Relaxed structures from a DFT study of an Al vacancy near the interface of pseudomorphic Al0.25Ga0.75N on GaN(0001)

They can include metastable forms and reference structures, such as a clean host or a free molecule. Learned potentials proposed many of the starting structures, and made any amorphous part.

A periodic cell (Al39Ga280N320, charge +4, net moment 1 μB), relaxed in HSE06:
639
Lattice="12.7344 11.0283 0 -12.7344 11.0283 0 0 0 25.7721" pbc="T T T"
N -9.558 12.866 0.634
N -0.004 1.838 0.71
N -4.784 4.595 0.713
N -1.597 4.595 0.717
N 1.584 4.593 0.719
N 4.768 4.592 0.715
N 6.36 7.349 0.668
N -6.376 7.354 0.67
N -3.191 7.355 0.713
N -0.006 7.351 0.669
N 3.177 7.352 0.713
N -11.149 10.111 0.708
N -7.971 10.118 0.692
N -4.783 10.108 0.713
N -1.603 10.108 0.711
N 1.587 10.107 0.71
N 4.767 10.107 0.71
N 7.954 10.107 0.713
N 11.133 10.106 0.719
N -6.387 12.863 0.69
N -3.197 12.865 0.666
N -0.01 12.867 0.709
N 3.176 12.865 0.665
N 6.361 12.868 0.711
N 9.545 12.867 0.673
N -4.787 15.618 0.712
N -1.599 15.619 0.711
N 1.583 15.621 0.711
N 4.771 15.622 0.711
N -3.191 18.379 0.713
N -0.007 18.378 0.672
N 3.177 18.382 0.716
Ga -3.194 3.67 1.349
Ga 3.175 3.666 1.348
Ga -4.787 6.435 1.347
Ga -1.595 6.438 1.348
Ga -6.377 9.185 1.343
Ga -0.006 9.187 1.344
Ga 6.36 9.186 1.344
Ga -11.144 11.95 1.345
Ga -4.781 11.95 1.342
Ga -1.604 11.949 1.343
Ga 7.955 11.949 1.345
Ga 11.128 11.948 1.348
Ga -7.977 11.951 1.344
Ga 1.59 11.95 1.341
Ga 4.764 11.95 1.341
Ga -3.189 14.697 1.347
Ga 3.177 14.696 1.342
Ga -4.787 17.464 1.347
Ga -1.595 17.461 1.347
Ga 1.579 17.459 1.348
Ga 4.774 17.46 1.348
Ga -0.01 20.209 1.349
Ga -0.013 3.675 1.364
Ga 1.58 6.443 1.352
Ga 4.774 6.442 1.351
Ga -9.558 9.189 1.354
Ga -3.189 9.189 1.36
Ga 3.177 9.194 1.356
Ga 9.541 9.187 1.361
Ga -6.372 14.699 1.358
Ga -0.006 14.702 1.355
Ga 6.36 14.703 1.357
N -3.188 3.675 3.297
N -0.004 3.675 3.305
N 3.179 3.67 3.292
N -4.783 6.436 3.296
N -1.595 6.435 3.297
N 1.586 6.433 3.298
N 4.772 6.432 3.297
N -9.554 9.193 3.299
N -6.376 9.191 3.292
N -3.191 9.191 3.304
N -0.006 9.188 3.293
N 3.179 9.189 3.301
N 6.363 9.187 3.294
N 9.547 9.189 3.305
N -11.142 11.95 3.292
N -7.969 11.95 3.29
N -4.784 11.95 3.291
N -1.601 11.948 3.293
N 1.588 11.948 3.292
N 4.769 11.948 3.292
N 7.957 11.948 3.296
N 11.138 11.949 3.297
N -6.374 14.701 3.3
N -3.19 14.702 3.295
N -0.005 14.704 3.301
N 3.179 14.702 3.293
N 6.363 14.705 3.302
N -4.782 17.46 3.296
N -1.595 17.462 3.296
N 1.586 17.463 3.297
N 4.772 17.463 3.297
N -0.002 20.217 3.297
Ga -0.004 1.836 3.94
Ga -4.78 4.596 3.937
Ga -1.599 4.596 3.938
Ga 1.588 4.595 3.939
Ga 4.77 4.595 3.938
Ga -6.372 7.353 3.939
Ga -3.189 7.351 3.937
Ga -0.006 7.354 3.941
Ga 3.179 7.353 3.938
Ga 6.364 7.353 3.94
Ga -11.147 10.11 3.938
Ga -7.964 10.11 3.939
Ga -4.783 10.11 3.936
Ga -1.596 10.11 3.935
Ga 1.587 10.111 3.934
Ga 4.772 10.111 3.934
Ga 7.954 10.11 3.937
Ga 11.139 10.109 3.938
Ga -9.556 12.866 3.946
Ga -6.374 12.864 3.94
Ga -3.189 12.866 3.938
Ga -0.004 12.865 3.933
Ga 3.179 12.866 3.936
Ga 6.363 12.865 3.935
Ga 9.546 12.866 3.94
Ga -4.779 15.623 3.937
Ga -1.596 15.623 3.936
Ga 1.589 15.622 3.935
Ga 4.77 15.622 3.935
Ga -3.188 18.379 3.937
Ga -0.004 18.379 3.94
Ga 3.179 18.379 3.936
N 0 1.837 5.892
N -4.777 4.596 5.89
N -1.593 4.595 5.891
N 1.591 4.594 5.891
N 4.772 4.594 5.891
N -6.37 7.355 5.892
N -3.186 7.352 5.89
N -0.002 7.352 5.891
N 3.182 7.352 5.889
N 6.365 7.353 5.89
N -11.143 10.111 5.892
N -7.962 10.112 5.893
N -4.78 10.111 5.89
N -1.594 10.11 5.888
N 1.589 10.11 5.886
N 4.774 10.11 5.887
N 7.958 10.11 5.889
N 11.142 10.11 5.89
N -9.552 12.866 5.896
N -6.372 12.865 5.893
N -3.188 12.866 5.89
N -0.003 12.866 5.886
N 3.182 12.867 5.888
N 6.366 12.866 5.888
N 9.55 12.867 5.892
N -4.779 15.623 5.89
N -1.594 15.624 5.888
N 1.59 15.625 5.888
N 4.773 15.624 5.888
N -3.185 18.38 5.89
N -0.002 18.382 5.892
N 3.182 18.383 5.89
Ga -3.186 3.676 6.526
Ga -0.002 3.676 6.526
Ga 3.181 3.677 6.53
Ga -4.777 6.433 6.524
Ga -1.594 6.433 6.525
Ga 1.59 6.434 6.525
Ga 4.774 6.435 6.524
Ga -9.553 9.19 6.529
Ga -6.37 9.191 6.527
Ga -3.185 9.19 6.523
Ga -0.001 9.192 6.523
Ga 3.182 9.193 6.522
Ga 6.365 9.193 6.523
Ga 9.549 9.191 6.525
Ga -11.145 11.947 6.531
Ga -7.961 11.947 6.532
Ga -4.778 11.947 6.526
Ga -1.592 11.947 6.521
Ga 1.59 11.948 6.521
Ga 4.774 11.948 6.522
Ga 7.957 11.948 6.525
Ga 11.141 11.947 6.527
Ga -6.369 14.705 6.527
Ga -3.185 14.705 6.522
Ga -0.001 14.704 6.522
Ga 3.182 14.704 6.523
Ga 6.365 14.704 6.524
Ga -4.776 17.463 6.523
Ga -1.594 17.462 6.525
Ga 1.59 17.461 6.524
Ga 4.773 17.461 6.524
Ga -0.002 20.219 6.526
N -3.182 3.676 8.482
N 0.001 3.676 8.486
N 3.184 3.676 8.49
N -4.774 6.433 8.481
N -1.591 6.433 8.481
N 1.592 6.434 8.481
N 4.776 6.435 8.48
N -9.549 9.192 8.492
N -6.369 9.192 8.488
N -3.183 9.19 8.482
N 0.001 9.191 8.478
N 3.185 9.192 8.48
N 6.369 9.193 8.479
N 9.553 9.193 8.484
N -11.14 11.949 8.491
N -7.959 11.948 8.494
N -4.776 11.949 8.486
N -1.591 11.948 8.478
N 1.593 11.948 8.477
N 4.777 11.949 8.478
N 7.961 11.949 8.481
N 11.145 11.948 8.483
N -6.366 14.704 8.489
N -3.182 14.706 8.479
N 0.001 14.705 8.48
N 3.184 14.705 8.478
N 6.368 14.705 8.482
N -4.774 17.464 8.479
N -1.59 17.463 8.481
N 1.592 17.463 8.482
N 4.775 17.462 8.481
N 0.001 20.221 8.484
Ga -0.002 1.839 9.115
Ga -4.773 4.594 9.112
Ga -1.593 4.596 9.114
Ga 1.59 4.599 9.113
Ga 4.775 4.601 9.11
Ga -6.366 7.348 9.108
Ga -3.182 7.35 9.111
Ga 0 7.354 9.108
Ga 3.184 7.355 9.109
Ga 6.369 7.357 9.107
Ga -11.145 10.109 9.115
Ga -7.958 10.11 9.12
Ga -4.773 10.108 9.109
Ga -1.588 10.111 9.109
Ga 1.592 10.112 9.109
Ga 4.778 10.113 9.11
Ga 7.959 10.113 9.112
Ga 11.145 10.112 9.116
Ga -9.55 12.868 9.119
Ga -6.365 12.866 9.117
Ga -3.178 12.869 9.105
Ga 0.003 12.866 9.108
Ga 3.185 12.867 9.107
Ga 6.368 12.865 9.111
Ga 9.552 12.867 9.113
Ga -4.769 15.628 9.108
Ga -1.59 15.626 9.11
Ga 1.595 15.623 9.11
Ga 4.775 15.622 9.111
Ga -3.181 18.382 9.111
Ga 0.001 18.381 9.111
Ga 3.184 18.376 9.112
N 0.003 1.837 11.079
N -4.769 4.595 11.073
N -1.59 4.596 11.077
N 1.593 4.6 11.078
N 4.777 4.603 11.075
N -6.364 7.348 11.069
N -3.18 7.348 11.073
N 0.001 7.355 11.066
N 3.185 7.354 11.07
N 6.372 7.357 11.065
N -11.143 10.112 11.081
N -7.955 10.113 11.099
N -4.772 10.109 11.074
N -1.586 10.112 11.07
N 1.592 10.113 11.069
N 4.781 10.113 11.07
N 7.962 10.114 11.072
N 11.151 10.115 11.08
N -9.546 12.868 11.094
N -6.365 12.864 11.094
N -3.177 12.87 11.066
N 0.005 12.865 11.069
N 3.188 12.867 11.064
N 6.372 12.864 11.072
N 9.558 12.866 11.072
N -4.765 15.63 11.07
N -1.589 15.628 11.071
N 1.598 15.625 11.071
N 4.777 15.624 11.072
N -3.178 18.382 11.072
N 0.004 18.384 11.072
N 3.187 18.376 11.077
Ga -3.18 3.673 11.706
Ga 0 3.676 11.697
Ga 3.185 3.69 11.694
Ga -4.771 6.429 11.701
Ga -1.585 6.434 11.702
Ga 1.591 6.444 11.698
Ga 4.781 6.449 11.695
Ga -9.558 9.182 11.688
Ga -6.354 9.178 11.691
Ga -3.173 9.186 11.687
Ga 0.005 9.191 11.699
Ga 3.187 9.197 11.688
Ga 6.371 9.195 11.7
Ga 9.553 9.195 11.691
Ga -11.148 11.946 11.7
Ga -4.756 11.945 11.688
Ga -1.584 11.949 11.698
Ga 1.6 11.95 11.699
Ga -7.957 11.95 11.706
Ga 4.778 11.951 11.701
Ga 7.965 11.951 11.705
Ga 11.144 11.951 11.711
Ga -6.359 14.72 11.675
Ga -3.175 14.706 11.697
Ga 0.005 14.704 11.687
Ga 3.187 14.7 11.7
Ga 6.371 14.702 11.69
Ga -4.772 17.472 11.697
Ga -1.587 17.464 11.701
Ga 1.59 17.458 11.701
Ga 4.781 17.457 11.701
Ga 0 20.216 11.709
N -3.176 9.187 13.644
N 3.189 9.196 13.642
N 9.559 9.197 13.647
N -6.354 14.724 13.638
N 0.004 14.704 13.642
N 6.373 14.704 13.644
N -3.175 3.64 13.674
N 0.005 3.669 13.659
N 3.187 3.662 13.671
N -4.797 6.445 13.67
N -1.555 6.448 13.671
N 1.565 6.461 13.666
N 4.812 6.464 13.664
N -6.352 9.144 13.671
N -9.56 9.182 13.657
N 0.005 9.159 13.666
N 6.374 9.164 13.666
N -11.114 11.963 13.681
N -7.981 11.967 13.748
N -4.724 11.96 13.666
N -1.612 11.964 13.666
N 1.629 11.966 13.665
N 4.753 11.968 13.666
N 7.999 11.969 13.672
N 11.127 11.969 13.687
N -3.176 14.673 13.668
N 3.189 14.669 13.667
N -4.798 17.489 13.667
N -1.556 17.482 13.669
N 1.563 17.475 13.671
N 4.809 17.476 13.671
N 0.009 20.188 13.685
Ga -7.954 10.052 14.219
Al -9.584 12.899 14.216
Ga -6.308 12.901 14.21
Ga 0.004 1.84 14.299
Ga -4.771 4.587 14.275
Ga -1.589 4.595 14.281
Ga 1.58 4.616 14.265
Ga 4.789 4.62 14.254
Al -6.357 7.332 14.26
Ga -3.176 7.349 14.274
Al 0.001 7.36 14.261
Ga 3.187 7.367 14.271
Al 6.376 7.367 14.257
Ga -11.144 10.112 14.288
Ga -4.756 10.101 14.265
Ga -1.583 10.109 14.272
Ga 1.599 10.113 14.273
Ga 4.779 10.115 14.274
Ga 7.966 10.115 14.276
Ga 11.143 10.112 14.282
Al -3.158 12.872 14.255
Ga 0.012 12.868 14.271
Al 3.191 12.865 14.262
Ga 6.373 12.867 14.276
Al 9.558 12.867 14.271
Ga -4.755 15.643 14.267
Ga -1.579 15.626 14.271
Ga 1.596 15.615 14.273
Ga 4.782 15.613 14.274
Ga -3.174 18.391 14.273
Al 0.004 18.378 14.263
Ga 3.183 18.36 14.274
N -4.797 4.571 16.239
N -1.549 4.572 16.249
N 1.559 4.59 16.233
N 4.826 4.595 16.222
N -6.362 7.346 16.166
N -3.179 7.385 16.239
N 0 7.358 16.162
N 3.188 7.393 16.238
N 6.377 7.364 16.159
N -4.742 10.091 16.24
N -1.621 10.093 16.236
N 1.625 10.094 16.236
N 4.75 10.096 16.237
N 7.999 10.097 16.239
N 11.123 10.097 16.249
N -9.551 12.897 16.17
N -6.338 12.916 16.243
N -3.174 12.87 16.161
N 0.007 12.901 16.234
N 3.191 12.866 16.161
N 6.378 12.9 16.239
N 9.573 12.864 16.174
N -4.794 15.615 16.237
N -1.554 15.608 16.237
N 1.566 15.601 16.237
N 4.812 15.601 16.239
N -3.174 18.423 16.237
N 0.008 18.384 16.167
N 3.188 18.41 16.243
N 0.048 1.86 16.299
N -11.098 10.112 16.283
N -7.984 10.078 16.255
Ga -7.942 11.953 16.352
Ga -3.177 3.665 16.839
Al 0.008 3.681 16.842
Ga 3.195 3.716 16.772
Ga -4.767 6.422 16.829
Ga -1.578 6.437 16.833
Ga 1.585 6.458 16.827
Ga 4.793 6.467 16.823
Al -9.559 9.168 16.823
Ga -6.34 9.161 16.813
Al -3.169 9.183 16.829
Ga 0.006 9.189 16.832
Al 3.188 9.202 16.83
Ga 6.373 9.199 16.833
Al 9.554 9.197 16.834
Ga -4.733 11.941 16.807
Ga -1.578 11.948 16.825
Ga 11.147 11.949 16.849
Ga 1.608 11.952 16.833
Ga 4.776 11.954 16.835
Ga 7.974 11.953 16.837
Al -6.354 14.736 16.803
Ga -3.17 14.704 16.825
Al 0.006 14.7 16.829
Ga 3.188 14.689 16.834
Al 6.374 14.698 16.832
Ga 4.787 17.448 16.83
Ga -4.773 17.485 16.822
Ga -1.584 17.465 16.831
Ga 1.582 17.45 16.828
Ga -0.007 20.205 16.831
Ga -11.085 11.957 16.869
N 0.01 3.672 18.749
N 3.187 3.963 18.703
N -9.573 9.148 18.729
N -3.188 9.19 18.729
N 3.185 9.201 18.727
N 9.556 9.198 18.732
N -6.364 14.734 18.714
N -0.005 14.696 18.726
N 6.374 14.7 18.729
N -3.172 3.632 18.802
N -4.788 6.434 18.792
N -1.556 6.452 18.798
N 1.551 6.486 18.797
N 4.823 6.489 18.793
N -6.349 9.131 18.788
N -0.003 9.163 18.794
N 6.373 9.171 18.795
N -4.722 11.953 18.784
N -1.609 11.959 18.788
N 1.63 11.967 18.794
N 4.749 11.97 18.796
N 8.005 11.969 18.798
N 11.147 11.965 18.817
N -3.188 14.663 18.795
N 3.184 14.664 18.797
N -4.803 17.504 18.789
N -1.569 17.473 18.794
N 1.54 17.459 18.793
N 4.813 17.47 18.798
N -0.011 20.17 18.8
N -10.982 11.98 18.976
Ga -4.776 4.571 19.405
Ga -1.602 4.603 19.411
Ga 1.525 4.654 19.412
Ga 4.83 4.665 19.412
Al -6.336 7.281 19.402
Ga -3.177 7.353 19.404
Al -0.014 7.376 19.398
Ga 3.183 7.386 19.396
Al 6.381 7.389 19.397
Ga -4.747 10.087 19.42
Ga -1.592 10.104 19.402
Ga 1.599 10.113 19.401
Ga 4.771 10.117 19.401
Ga 7.967 10.116 19.405
Ga 11.124 10.104 19.419
Al -3.118 12.869 19.398
Ga 0.016 12.868 19.402
Al 3.189 12.862 19.401
Ga 6.372 12.869 19.403
Al 9.552 12.865 19.407
Ga -1.575 15.617 19.402
Ga 1.58 15.591 19.404
Ga 4.787 15.591 19.405
Ga -4.726 15.688 19.402
Al -0.018 18.35 19.405
Ga 3.16 18.281 19.411
Ga -3.175 18.404 19.405
Ga -0.042 1.89 19.476
Ga -7.975 9.693 19.514
Ga -11.167 9.962 19.466
Ga -6.023 13.083 19.498
N -9.773 12.251 19.594
N -9.724 12.429 20.842
N -6.372 7.342 21.285
N -0.021 7.364 21.289
N 6.374 7.361 21.287
N -6.392 12.909 21.331
N -3.203 12.862 21.282
N 3.178 12.863 21.29
N 9.535 12.867 21.294
N -0.015 18.354 21.291
N -0.055 1.885 21.4
N -4.812 4.572 21.361
N -1.567 4.581 21.367
N 1.532 4.584 21.362
N 4.808 4.585 21.356
N -3.193 7.389 21.36
N 3.176 7.391 21.36
N -11.147 10.022 21.383
N -7.999 10.043 21.357
N -4.754 10.085 21.363
N -1.637 10.094 21.358
N 1.616 10.091 21.359
N 4.739 10.09 21.36
N 7.988 10.093 21.362
N 11.098 10.083 21.372
N -0.009 12.899 21.358
N 6.36 12.901 21.36
N -4.824 15.599 21.352
N -1.572 15.592 21.358
N 1.552 15.593 21.36
N 4.803 15.597 21.36
N -3.189 18.412 21.361
N 3.176 18.398 21.358
Ga -7.938 11.895 21.893
Ga -3.196 3.665 21.979
Al -0.036 3.685 22.008
Ga -4.779 6.421 21.978
Ga -1.598 6.442 21.98
Ga 1.552 6.506 21.984
Ga 4.798 6.511 21.984
Al -9.589 9.138 22.014
Ga -6.33 9.136 22.007
Al -3.176 9.181 21.978
Ga -0.009 9.198 21.974
Al 3.178 9.207 21.972
Ga 6.365 9.201 21.975
Al 9.532 9.184 21.98
Ga -11.303 11.861 21.98
Ga -4.737 11.922 21.999
Ga -1.596 11.949 21.975
Ga 11.073 11.937 21.999
Ga 1.596 11.953 21.972
Ga 4.761 11.953 21.972
Ga 7.949 11.952 21.976
Al -6.37 14.731 22.002
Ga -3.186 14.693 21.976
Al -0.007 14.695 21.974
Ga 3.178 14.685 21.974
Al 6.362 14.696 21.974
Ga -1.601 17.446 21.978
Ga 1.567 17.439 21.982
Ga 4.781 17.441 21.981
Ga -4.783 17.474 21.98
Ga -0.059 20.154 22
Ga 3.166 4.005 22.068
N -8.03 11.976 23.821
N -3.191 3.635 23.928
N 3.172 3.643 23.909
N -0.011 3.679 23.88
N -4.819 6.454 23.925
N -1.567 6.455 23.927
N 1.549 6.454 23.925
N 4.802 6.451 23.923
N 6.36 9.149 23.924
N -9.563 9.182 23.873
N -6.378 9.152 23.931
N -3.195 9.192 23.862
N -0.01 9.153 23.923
N 3.176 9.189 23.86
N 9.541 9.185 23.866
N -11.118 11.965 23.885
N -4.762 11.966 23.923
N -1.641 11.967 23.922
N 1.617 11.966 23.923
N 4.734 11.966 23.923
N 7.986 11.965 23.927
N 11.096 11.961 23.938
N -6.379 14.702 23.864
N -3.196 14.661 23.921
N -0.01 14.701 23.861
N 3.176 14.663 23.924
N 6.361 14.703 23.863
N -4.819 17.476 23.925
N -1.568 17.475 23.926
N 1.549 17.477 23.927
N 4.803 17.479 23.925
N -0.014 20.171 23.936
Ga -0.025 1.846 24.547
Ga -4.792 4.589 24.541
Ga -1.611 4.599 24.55
Ga -3.194 7.357 24.542
Ga 3.175 7.369 24.547
Ga -11.155 10.091 24.547
Ga -7.979 10.101 24.529
Ga -1.604 10.108 24.54
Ga 1.589 10.11 24.537
Ga 4.764 10.11 24.537
Ga 7.954 10.107 24.541
Al -9.57 12.86 24.52
Ga -6.385 12.87 24.526
Ga -0.007 12.869 24.537
Al 3.176 12.864 24.544
Ga 6.358 12.87 24.538
Ga -4.776 15.623 24.546
Ga -1.592 15.615 24.54
Ga 1.58 15.611 24.539
Ga 4.773 15.612 24.539
Ga -3.19 18.383 24.543
Ga 3.175 18.365 24.55
Ga 1.545 4.609 24.568
Ga 4.796 4.608 24.565
Al -6.376 7.341 24.555
Al -0.016 7.361 24.552
Al 6.366 7.359 24.552
Ga -4.773 10.1 24.551
Ga 11.119 10.099 24.552
Al -3.189 12.868 24.55
Al 9.534 12.866 24.555
Al -0.011 18.367 24.556
